At the r²SCAN+U level, BaMn3O6 (P21/c) shows a rigidity modulus of 39 GPa and an elastic modulus (E) of 102 GPa.
At the r2SCAN level, tetragonal Ho2Pt9Ta (#123) shows a rigidity modulus of 95 GPa and an elastic modulus (E) of 249 GPa.
At the r²SCAN+rVV10 level, Zr3Te (I-4) shows a rigidity modulus of 44 GPa and an elastic modulus (E) of 117 GPa.
At the r2SCAN level, tetragonal MoSi2 shows a rigidity modulus of 196 GPa and an elastic modulus (E) of 454 GPa. When it is measured, the shear modulus is 162.9 GPa (tetragonal, 298 K, sample density 5.966 g/cm3, about 95% dense) and the Young's modulus is 407 GPa (ceramic, 5% porosity).